DFT results

We ran transition-state theory on r2SCAN+rVV10 on the reaction H* + H* → H2(g) (recombinative desorption) at neighbouring atoms of two dimers in one row (Si-H and Si-H) on otherwise clean silicon(001)-2×1, strained by +3.0% in-plane (surface cell area 2.51 nm²) (remark: this method missed its lab check on barriers; a bare dimer is flat rather than buckled in some state; on this stretched face a flat dimer may be lower) and found that its log10 of the rate coefficient for crossing the barrier, in s⁻¹, at 400 °C is -2.7, its log10 of the rate coefficient for crossing the barrier, in s⁻¹, at 600 °C is 1.1, its log10 of the rate coefficient for crossing the barrier, in s⁻¹, at 800 °C is 3.5 and its log10 of the rate coefficient for crossing the barrier, in s⁻¹, at 1000 °C is 5.2.